Computed values

Within DD-PBE0 on HSE06 geometries, Si on Al's site next to Zr on Al's site in wurtzite AlN (P63mc) (charge +1, spin 1/2, about C1 symmetry, nucleus: Al with 4 N at 1.88 to 1.90 Å, 3.28 Å from the atom with the most spin) (remark: the isotropic part lacks core polarization) is found to have an isotropic ²⁷Al hyperfine coupling a of 9.04 MHz and an axial ²⁷Al hyperfine coupling b (A∥ = a + 2b) of 1.04 MHz.

Within PBEsol on HSE06 geometries, Be on Al's site in alpha-Al2O3 (R-3c) (charge +2, spin 3/2, about C3 symmetry, nucleus: Al with 6 O at 1.85 to 1.97 Å, 1.92 Å from the atom with the most spin, mean of 3 alike) (remark: the isotropic part lacks core polarization) is found to have an isotropic ²⁷Al hyperfine coupling a of -4.84 MHz and an axial ²⁷Al hyperfine coupling b (A∥ = a + 2b) of 0.31 MHz.